First-principles data

When Si(GeH3)(OH)F–GeH3 + H2O (aqueous Si–Ge cleavage, SiGe cluster model) (3 further explicit waters, in pure water, associative path) is calculated with LC-ωPBE-D3(BJ)/SMD//B3LYP-D4 (remark: this method missed its lab check; the change with temperature is unreliable; ωB97M-V's barriers for Ge and SiGe are far above those from measured etch rates), the log₁₀(k_TST/s⁻¹) per bond (pure H₂O, 80 °C) is -1.1 and the log₁₀(k_TST/s⁻¹) per bond (pure H₂O, 160 °C) is -0.2.